First-principles data

| crystal | space group | method | result |
|---|---|---|---|
| hexagonal UFeSn | P-62m | PET-OMat-S (machine-learned potential) | stiffness matrix element C44 74.35 GPa; Hill-averaged Poisson ratio 0.333; longitudinal sound speed in the polycrystalline material 3.894 km/s; shear sound speed (polycrystalline) 1.949 km/s; Debye temperature from elastic constants 243.1 K |
| ZrTa3Pt2Ge4 | Cm | HSE12+SOC | density of electronic states g(E) within roughly 0.2 eV on either side of the Fermi level 0.267 states/eV per atom |
| hexagonal TlYbSe₂ | P6₃/mmc | r²SCAN | cell volume per atom 28 Å³ per atom |
| triclinic BaAg₂SiS₃Se | P1 | PBEsol | E_f -0.9 eV atom⁻¹ |